{"formula": "loss of one O atom from adsorbed CCCH₂CH₂CH(O)CO to the Ir(100) surface, leaving CCCH₂CH₂CH(C)O* and O*", "xc": "rev-vdW-DF2", "remark": "this method missed its lab check", "ETS − EIS, with the adsorbed reactant as initial state [eV]": 1.19}